First-principles data

the decomposition of surface-bound CCHCCHCHCHCO to surface-bound CCHCHCHCCHC and oxygen adatom on Rh(111) was studied in rev-vdW-DF2, where its C-O bond length in the transition state (breaking bond) equals 1.91 Å, its rigid-slab imaginary frequency at the first-order saddle point, given as a positive number equals 468 cm⁻¹, its net charge on the adsorbate at the saddle point (Bader partitioning) equals -1.25 e and its zero-point vibrational energy correction to the forward reaction barrier equals -0.07 eV.

Within rev-vdW-DF2, the reaction CHCO* → CHC* + O* on Ru(0001) is found to have a C-O bond length in the transition state (breaking bond) of 1.81 Å, a rigid-slab imaginary frequency at the first-order saddle point, given as a positive number of 529 cm⁻¹, a net charge on the adsorbate at the saddle point (Bader partitioning) of -1.15 e and a zero-point vibrational energy correction to the forward reaction barrier of -0.04 eV.

the reaction CO2* → CO* + O* on Mo(110) precovered with 10.7 CO per nm² (1.12 nm² cell) was studied in rev-vdW-DF2 (remark: the saddle is mainly another motion than the bond's breaking), where its C-O bond length in the transition state (breaking bond) equals 1.37 Å, its rigid-slab imaginary frequency at the first-order saddle point, given as a positive number equals 157 cm⁻¹, its net charge on the adsorbate at the saddle point (Bader partitioning) equals -1.12 e and its zero-point vibrational energy correction to the forward reaction barrier equals -0.06 eV.

Within rev-vdW-DF2, the decomposition of surface-bound CH$_2$CH(CH$_2$)O to surface-bound CH$_2$CHCH$_2$ and oxygen adatom on Ir(111) is found to have a C-O bond length in the transition state (breaking bond) of 1.93 Å, a rigid-slab imaginary frequency at the first-order saddle point, given as a positive number of 404 cm⁻¹, a net charge on the adsorbate at the saddle point (Bader partitioning) of -0.66 e and a zero-point vibrational energy correction to the forward reaction barrier of -0.07 eV.